Simulation summary

The Ga_{Ni} defect in NiAl (Pm-3m) (Δμ_i ≤ 0 and vacancy E_f ≥ 0 as the only bounds on the rich limits, no limits from other compounds) was studied in optB86b-vdW on r²SCAN geometries (remark: not checked against measurements), where its defect formation energy of dissolved Ga, Ni-rich chemical potentials, bulk Ga reference equals 1.83 eV and its defect formation energy of dissolved Ga, Al-rich chemical potentials, bulk Ga reference equals 0.77 eV.